HfN5Y4 [No. 87], (110) face, thickness t = 5.3 Å by GGA-PBEsol => γ_surf 1.9 J/m^2
GeSe3Te3Y8 [No. 166], S replacing Te, sublattice concentration 1/6 by GGA-PBEsol => ΔE_sub -1.3 eV
Ag3Al2O6Sc [No. 12] by HISS (remark: doubtful: it includes the strain energy of another functional's geometry) => mixing enthalpy with respect to R-3m AgAlO2 and R-3m AgScO2 28.62 meV/atom
Ag2CrF8Ga [No. 65], (010) face, thickness t = 11.4 Å by r2SCAN+rVV10 => total magnetic moment per atom 0.2 μB/atom
RhPt [P4/nmm], neutral Pt vacancy, 32-atom cell, Rh-rich by HSE (remark: doubtful: it includes the strain energy of another functional's geometry) => defect formation enthalpy ΔHf 1.5 eV
CoRhTaZn [No. 216] by r2SCAN+rVV10 => near-Fermi-level density of states (DOS, window half-width ≈ 0.4 eV) 0.369 states/eV per atom, spin polarization around the Fermi energy 82.25 %, largest atomic spin magnetic moment 1.204 Bohr magnetons
O4WZr [No. 141], neutral antisite Zr on the W sublattice, 24-atom host supercell by GGA-PBEsol => near-Fermi-level density of states (DOS, window half-width ≈ 0.4 eV) 0.519 states/eV per atom
BiK2Na [No. 194] by GGA-PBEsol (remark: without LO-TO splitting) => ω_max(Γ) 147 1/cm
CV3, (100)-oriented film, thickness ~8 Å, Nb replacing the outermost V atoms by GAM => near-Fermi-level density of states (DOS, window half-width ≈ 0.2 eV) 0.783 states/eV per atom
LaMgPdSi2 [No. 119], Sn replacing Si, sublattice concentration 1/10 by PET-OMAD-S (machine-learned potential) => ΔE_sub 0.4 eV
CuGaSr2 [No. 160], Zr replacing Sr (site 1 of 2), sublattice concentration 1/14 by r2SCAN+D3(BJ)-ATM (remark: doubtful: it includes the strain energy of another functional's geometry) => ΔE_sub 1.1 eV
CaAgBi [Cmc21], neutral Cu interstitial, 24-atom cell, from the pure elements by LDA (remark: doubtful: it includes the strain energy of another functional's geometry) => defect formation enthalpy ΔHf 1.2 eV
O8SiTi2Zr [No. 65], (100) face, thickness t = 9.5 Å by HSE => calculated direct gap Eg,dir 3.080 eV
Pt3W [No. 59], (100) face, thickness t = 6.8 Å by r²SCAN => average distance from each atom to its closest neighbor 2.684 Å, vertical distance between the film's topmost and bottommost nuclei 4.564 Å, shortest interatomic contact 2.601 Å
K2TaBr4I2 [I4/mmm] by TM => V/N 33 Å³/atom
Au4Cu5Pt [No. 123] by EAM (force field) => VRH shear modulus G 40.20 GPa, VRH Young's modulus 110.0 GPa, c11 217.9 GPa, c12 96.98 GPa, c13 124.1 GPa, c33 142.7 GPa